DFT results

| formula | system | functional | remark | stable charge state (E_F at VBM of orthorhombic HfO2) [e] | favoured charge state with the Fermi level at the conduction band edge of orthorhombic HfO2 [e] |
|---|---|---|---|---|---|
| an O vacancy near the interface of orthorhombic HfO2(100) on amorphous Al2O3 | 4.6 Å into the orthorhombic HfO2 from interface 2, at a site bonded to 3 Hf | r2SCAN meta-GGA | one site in one model; shallow levels aren't counted | 2 | -2 |